* corundum (Al$_{2}$O$_{3}$), vacancy on the aluminum sublattice, charge +2, spin 3/2, about C1 symmetry: PBEsol on HSE06 geometries (remark: a lower, rearranged state exists; the state is in doubt) total net spin on aluminum atoms -0.01 electrons, total net spin on oxygen atoms 3.01 electrons
* wurtzite AlN [P6$_{3}$mc, #186], hydrogen in an interstitial position complexed with a vacancy on the aluminum sublattice, charge -1, spin 1/2, about Cs symmetry: DD-PBE0 on HSE06 geometries total net spin on aluminum atoms 0.00 electrons, total net spin on hydrogen atoms 0.01 electrons, total net spin on nitrogen atoms 0.99 electrons